Calculations on the loss of one H atom from adsorbed CH2C(O)CHC(CH2)O to the Ru(0001) surface, leaving CH2C(O)CHC(CH)O* and H* with optB88-vdW//rev-vdW-DF2 (remark: not checked against measurements) yield a reaction energy for separately adsorbed reactants and products of 0.56 eV.